DFT results

We ran HSE06 on a (11-20)-oriented surface of C2Nb3P2Ti (P3m1) (d_slab = 6.5 Å) (remark: doubtful: it includes the strain energy of another functional's geometry) and found that its surface energy is 2.72 J/m2.

When a substitutional lithium impurity at the copper site (LiCu) in CuMgO2 (Cmme) (1 of 8 replaced) is calculated with HSE06 (remark: doubtful: the cells may differ in a second way, such as a distortion that only some of them made, so their differences needn't come from the stated change), the substitution energy is -2.97 eV.

We ran HISS on a substitutional hafnium impurity at the bismuth site (HfBi) in a sheet of Bi2F8Ni (1 of 6 replaced) (remark: not the ground state) and found that its ionization energy is 5.90 eV.

We ran PBEsol on TaPt (Cmcm) (remark: without LO-TO splitting) and found that its top optical phonon is 195 cm-1.

We ran BEEF-vdW on a substitutional titanium impurity at the aluminum site (TiAl) in ordered In0.8Al0.2Sb (I-4) (1 of 4 replaced) (remark: doubtful: the moment doesn't fit the electron count, so bands are partly filled on this k-mesh) and found that its net spin moment of the cell is 0.750 μB and its largest spin moment on one atom is 0.699 μB.

When a neutral vacant zinc site (VZn) in AgMnZn (P4/nmm) (supercell size: 24 atoms, reference: pure elements) is calculated with r²SCAN (remark: doubtful: the cells may be in different spin or electronic states, so their differences needn't come from the stated change), the defect formation energy is -2.45 eV.

We ran r²SCAN on Ce substituting for Nb in Nb (Im-3m) (1 in 32) and found that its density of states within about 0.4 eV of the Fermi level is 1.348 states/eV per atom.

When the (11-20) surface of InGaAl3P5 (R3m) (3.9 Å film) is calculated with LDA, the electron affinity is 3.74 eV.